* thermal ALD of CoSi2 on Si-terminated CoSi2(111) from Co(EtCp)2, then SiH3CH3, doses: 10 Pa for 2 s then 100 Pa for 10 s, with 5 s purges: a mean-field microkinetic model on rev-vdW-DF2 (worse than guessing on published processes) (remark: this model missed its lab check; growth from the precursor alone may be false; the model has no sink for the precursor's carbon, so any that stays limits growth; no growth of CoSi2, with solid C favoured; that may be false, as this functional puts deposition too far uphill; not yet steady) net areal density of Co atoms added per cycle at 200 °C 0.00 atoms/nm², net areal density of Si atoms added per cycle at 200 °C 0.00 atoms/nm², net areal density of Co atoms added per cycle at 300 °C 0.014 atoms/nm², net areal density of Si atoms added per cycle at 300 °C 0.027 atoms/nm²
* thermal ALD recipe for CoSi on CoSi(100) (Co/Si termination, pulse 1: CpCo(CO)2, pulse 2: SiH4, pulse 3: H2), doses: 10 Pa for 2 s then 100 Pa for 10 s then 100 Pa for 10 s, with 5 s purges: a mean-field microkinetic model on RPBE//rev-vdW-DF2 (worse than guessing on published processes) (remark: this model missed its lab check; growth from the precursor alone may be false; the model has no sink for the precursor's carbon, so any that stays limits growth; no growth of CoSi, with solid SiC favoured; that may be false, as this functional puts deposition too far uphill; not yet steady) net areal density of Co atoms added per cycle at 100 °C 0.0093 atoms/nm², net areal density of Si atoms added per cycle at 100 °C 0.019 atoms/nm²